DFT results

| Formula | Space group | Case | Method | Remark | Result |
|---|---|---|---|---|---|
| FeIr$_{4}$Mg$_{3}$ | P4/mmm, tetragonal | - | DFT-LDA | - | density of states within about 0.2 eV of the Fermi level 0.666 states/eV per atom; spin polarisation near the Fermi level 36.44 %; largest spin moment on one atom 2.460 μB |
| B2 TiRu | Pm-3m | -1.5% uniaxial strain along [111] | TPSS | - | density of states within about 0.2 eV of the Fermi level 0.263 states/eV per atom; mean Fermi velocity 6.881 10⁵ m/s; energy relative to the unstrained cell 2.898 meV/atom; uniaxial stress, positive in tension -4.035 GPa |
| HfMn$_{2}$As$_{2}$ | I4/mmm, tetragonal | +0.5% biaxial strain in the (110) plane | DFT (PBEsol) | - | density of states within about 0.2 eV of the Fermi level 0.829 states/eV per atom; energy relative to the unstrained cell 0.595 meV/atom; mean in-plane stress, positive in tension 1.207 GPa |
| Hf2VTe6 | C2/m | - | r2SCAN+D3(BJ)-ATM | - | density of states within about 0.2 eV of the Fermi level 0.339 states/eV per atom; spin polarisation near the Fermi level 45.31 %; largest spin moment on one atom 1.897 μB |
| Zr8OsRu | P-1 | - | DFT (PBEsol) | - | density of states within about 0.2 eV of the Fermi level 1.074 states/eV per atom |
| Na$_{2}$MoF$_{6}$ | P$\bar{3}$1m, trigonal | - | DFT (r2SCAN) | - | density of states within about 0.2 eV of the Fermi level 0.889 states/eV per atom; spin polarisation near the Fermi level 100 %; largest spin moment on one atom 1.754 μB |
| Co$_{2}$AgCu$_{2}$In | P$\bar{6}$m2, hexagonal | - | PBEsol+SOC | - | density of states within about 0.2 eV of the Fermi level 1.195 states/eV per atom; largest spin moment on one atom 1.438 μB; largest orbital moment on one atom, in size 0.170 μB |
| ordered Mg$_{0.875}$Zn$_{0.125}$ | P$\bar{6}$m2, hexagonal | -0.5% uniaxial strain along [1-100] | DFT (PBEsol) | doubtful | density of states within about 0.2 eV of the Fermi level 0.331 states/eV per atom |